Simulation summary

Within N12, substitutional Sb on the S site (Sb<sub>S</sub>) (site 3 of 3) in Pb<sub>6</sub>S<sub>5</sub>Se [Pmmm] (1 in 10) (remark: doubtful: it includes the strain energy of another functional's geometry) is found to have a substitution energy of 2.0 eV.
VPt<sub>2</sub>S<sub>6</sub> [P-3m1] was studied in HSE, where its largest spin moment on one atom equals 1.258 μB, its density of states within about 0.4 eV of the Fermi level equals 0.092 states/eV per atom and its spin polarisation near the Fermi level equals 42.99 %.